First-principles data

Calculations on Ca<sub>6</sub>Ge<sub>2</sub>NF in Fm-3m, no. 225 with DFT (r2SCAN) yield an electron effective mass m<sub>n</sub>* (density of states) of 0.36 m0, an effective DOS N<sub>c</sub> (T = 300 K) of 5.4e+18 cm^-3, an E<sub>CB2</sub> − E<sub>CB1</sub> of 0.00 eV, a m<sub>h</sub>* of 0.13 m0, a valence-band density-of-states effective mass of 0.49 m0 and a VB effective density of states at room temperature of 8.5e+18 cm^-3.
Calculations on Cr<sub>2</sub>Na<sub>3</sub>SbTe<sub>6</sub> in C2/m, no. 12 with r²SCAN+rVV10 yield an electron effective mass m<sub>n</sub>* (density of states) of 0.52 m0, an effective DOS N<sub>c</sub> (T = 300 K) of 9.4e+18 cm^-3, an energy distance to the next-lowest conduction band with the same spin orientation of 0.12 eV, an energy offset to the CBM of the other spin channel of 1.21 eV, a m<sub>h</sub>* of 1.0 m0 and a valence-band density-of-states effective mass of 1.1 m0.
Calculations on KCo(HCO<sub>2</sub>)<sub>3</sub> in C2/c, no. 15 with r²SCAN+U yield an electron effective mass m<sub>n</sub>* (density of states) of 11 m0, an effective DOS N<sub>c</sub> (T = 300 K) of 9.4e+20 cm^-3, an energy distance to the next-lowest conduction band with the same spin orientation of 0.00 eV, an energy offset to the CBM of the other spin channel of 0.89 eV, a m<sub>h</sub>* of 6.2 m0 and a valence-band density-of-states effective mass of 7.9 m0.
With DFT (r2SCAN), we obtain for CuY<sub>3</sub>SiS<sub>7</sub> in P6<sub>3</sub>, no. 173 an electron effective mass m<sub>n</sub>* (density of states) of 1.3 m0, an effective DOS N<sub>c</sub> (T = 300 K) of 3.8e+19 cm^-3, an E<sub>CB2</sub> − E<sub>CB1</sub> of 0.49 eV, a m<sub>h</sub>* of 1.6 m0, a valence-band density-of-states effective mass of 2.5 m0 and a VB effective density of states at room temperature of 9.7e+19 cm^-3.
Calculations on BiAgBa<sub>2</sub> in Fm-3m, no. 225 with r²SCAN+rVV10 yield an electron effective mass m<sub>n</sub>* (density of states) of 0.88 m0, an effective DOS N<sub>c</sub> (T = 300 K) of 2.1e+19 cm^-3, an E<sub>CB2</sub> − E<sub>CB1</sub> of 0.58 eV, a m<sub>h</sub>* of 0.21 m0, a valence-band density-of-states effective mass of 1.0 m0 and a VB effective density of states at room temperature of 2.6e+19 cm^-3.
With r²SCAN+rVV10, we obtain for FrHBr<sub>2</sub> in C2/c, no. 15 an electron effective mass m<sub>n</sub>* (density of states) of 0.38 m0, an effective DOS N<sub>c</sub> (T = 300 K) of 6e+18 cm^-3, an E<sub>CB2</sub> − E<sub>CB1</sub> of 1.35 eV, a m<sub>h</sub>* of 4.3 m0, a valence-band density-of-states effective mass of 7.5 m0 and a VB effective density of states at room temperature of 5.1e+20 cm^-3.
Calculations on NpLiNaSe<sub>3</sub> in P2<sub>1</sub>/m, no. 11 with r²SCAN+rVV10 yield an electron effective mass m<sub>n</sub>* (density of states) of 19 m0, an effective DOS N<sub>c</sub> (T = 300 K) of 2e+21 cm^-3, an energy distance to the next-lowest conduction band with the same spin orientation of 0.00 eV, a m<sub>h</sub>* of 4.9 m0, a valence-band density-of-states effective mass of 6.8 m0 and a VB effective density of states at room temperature of 4.4e+20 cm^-3.
Calculations on In<sub>2</sub>CuS<sub>3</sub>Cl in R-3m, no. 166 with DFT (r2SCAN) yield an electron effective mass m<sub>n</sub>* (density of states) of 0.23 m0, an effective DOS N<sub>c</sub> (T = 300 K) of 2.8e+18 cm^-3, an E<sub>CB2</sub> − E<sub>CB1</sub> of 0.74 eV, a m<sub>h</sub>* of 1.5 m0, a valence-band density-of-states effective mass of 5.9 m0 and a VB effective density of states at room temperature of 3.6e+20 cm^-3.
With r²SCAN+rVV10, we obtain for HgK<sub>2</sub>CsBr<sub>5</sub> in Immm, no. 71 an electron effective mass m<sub>n</sub>* (density of states) of 0.62 m0, an effective DOS N<sub>c</sub> (T = 300 K) of 1.2e+19 cm^-3, an E<sub>CB2</sub> − E<sub>CB1</sub> of 2.80 eV, a m<sub>h</sub>* of 1.1 m0, a valence-band density-of-states effective mass of 2.9 m0 and a VB effective density of states at room temperature of 1.2e+20 cm^-3.
Calculations on PbBr<sub>3</sub> in C2/m, no. 12 with r²SCAN+rVV10 yield an electron effective mass m<sub>n</sub>* (density of states) of 5.0 m0, an effective DOS N<sub>c</sub> (T = 300 K) of 2.8e+20 cm^-3, an E<sub>CB2</sub> − E<sub>CB1</sub> of 1.67 eV, a m<sub>h</sub>* of 2.3 m0, a valence-band density-of-states effective mass of 6.5 m0 and a VB effective density of states at room temperature of 4.2e+20 cm^-3.
With r²SCAN+rVV10, we obtain for LiNa<sub>4</sub>At<sub>5</sub> in R-3m, no. 166 an electron effective mass m<sub>n</sub>* (density of states) of 0.21 m0, an effective DOS N<sub>c</sub> (T = 300 K) of 2.4e+18 cm^-3, an E<sub>CB2</sub> − E<sub>CB1</sub> of 0.82 eV, a m<sub>h</sub>* of 1.8 m0, a valence-band density-of-states effective mass of 5.0 m0 and a VB effective density of states at room temperature of 2.8e+20 cm^-3.
Calculations on Ce<sub>3</sub>LaK<sub>4</sub>S<sub>8</sub> in R-3m, no. 166 with r²SCAN+rVV10 yield an electron effective mass m<sub>n</sub>* (density of states) of 2.8 m0, an effective DOS N<sub>c</sub> (T = 300 K) of 1.1e+20 cm^-3, an energy distance to the next-lowest conduction band with the same spin orientation of 0.00 eV, an energy offset to the CBM of the other spin channel of 0.12 eV, a valence-band density-of-states effective mass of 24 m0 and a VB effective density of states at room temperature of 2.9e+21 cm^-3.